Calculated properties

Formula & System & Functional & Remark & Decadic logarithm of the uptake rate on nitrided Si divided by that on SiO₂ at 150 °C & Decadic logarithm of the uptake rate on nitrided Si divided by that on SiO₂ at 250 °C & Decadic logarithm of the uptake rate on nitrided Si divided by that on SiO₂ at 350 °C \\
\hline
Si(100)-(2×1), with one NH2 and one H on each dimer, and every NH2 on the same side of the row versus amorphous SiO2 with 4.1 OH per nm² & initial uptake of methoxo(methyl)bis(methylcyclopentadienyl)hafnium with no inhibitor, under 10 Pa of precursor & transition-state theory on ωB97M-V//r2SCAN+rVV10 (no better than guessing on published processes) & r2SCAN+rVV10 missed its lab check on sticking probabilities; first steps on ideal surfaces, not a film's selectivity; one patch of a glass that a learned potential made; the reference surface relaxed to a lower form; the slab has a lower form; this approach missed its lab check on selectivity & -11.0 & -9.3 & -7.7 \\